DFT results

Calculations on monoclinic U2Tl3RbS6 (space group #12) with r2SCAN+rVV10 shifted to the HSE06 gap yield a calculated optical absorption onset relative to E_g of 0.38 eV, a photon energy at which the direct absorption coefficient reaches 10 μm⁻¹ of 2.45 eV, an α_dir(589 nm) of 0.096 per μm and a theoretical maximum power conversion efficiency of a 0.5 μm thick solar cell from direct absorption of 15.4 %.
Calculations on tetragonal Sn2OsNiNb2 (space group #122) with r2SCAN shifted to the HSE06 gap yield a calculated optical absorption onset relative to E_g of 0.65 eV, a photon energy at which the direct absorption coefficient reaches 10 μm⁻¹ of 1.57 eV, an α_dir(589 nm) of 66 per μm and a theoretical maximum power conversion efficiency of a 0.5 μm thick solar cell from direct absorption of 11.5 %.
Calculations on Zn3AsBr3 (space group Pm) with r2SCAN+rVV10 shifted to the HSE06 gap yield a calculated optical absorption onset relative to E_g of 0.64 eV, a photon energy at which the direct absorption coefficient reaches 10 μm⁻¹ of 3.78 eV, an α_dir(589 nm) of 0.00 per μm and a theoretical maximum power conversion efficiency of a 0.5 μm thick solar cell from direct absorption of 11.6 %.
Calculations on tetragonal AlPt2Hf2Sb (space group #122) with r2SCAN shifted to the HSE06 gap yield a calculated optical absorption onset relative to E_g of 0.34 eV, a photon energy at which the direct absorption coefficient reaches 10 μm⁻¹ of 2.18 eV, an α_dir(589 nm) of 7.0 per μm and a theoretical maximum power conversion efficiency of a 0.5 μm thick solar cell from direct absorption of 22.0 %.